DFT results

According to r2SCAN ΔSCF on r2SCAN+rVV10 geometries, a surface Ir atom (bonded to 9 Ir, and to C and Co of the adsorbate; 0.2 Å above the adsorbate-free surface's top heavy atom; one of 2 alike) beside the adsorbed product of the step CoCp(CO)2 → Co(C5H5)(CO)* + CO* on Ir(111) (clean surface) (adsorbed at a surface density of 0.98 × 10¹⁴ per cm²) (remark: its lab check passed, but had no case like this; the product may have lower forms) has an Ir 4f7/2 core-electron binding energy (CEBE) from E_F on a scale anchored to one measured line of 60.41 eV, an iridium 4f7/2 core-electron binding energy shift (ΔCEBE) from the same level in the substrate of -0.40 eV, an initial-state contribution to the Ir 4f7/2 core-level shift relative to the substrate peak of -0.50 eV and an Ir 4f7/2 final-state shift vs. the substrate line of 0.10 eV.